First-principles data

Crystal & Space group & Theory & Result \\
\hline
thorium tungsten boride (ThWB4) & Cmmm & DFT-r2SCAN & resistivity times mean free path along worst axis 30.9 ×10⁻¹⁶ Ω m² \\
MnRh4In3 intermetallic & P4/mmm & DFT-r2SCAN & resistivity times mean free path along worst axis 24.8 ×10⁻¹⁶ Ω m²; spin polarisation of current 26 % \\